Computed values

As measured, NiCr2O4 (spinel, Fd-3m) has a density of 5.27 g/cm³. According to r2SCAN+U, NiCr2O4 (Imma) has a crystallographic density D$_{x}$ of 5.21 g/cc and an energy relative to the most stable decomposition products of 22 meV per atom. At the r2SCAN+rVV10 level, Cu2MgSiTe4 (I-4) shows a crystallographic density D$_{x}$ of 5.21 g/cc, an energy relative to the most stable decomposition products of 39 meV per atom and a cohesive energy of 3.40 eV/atom.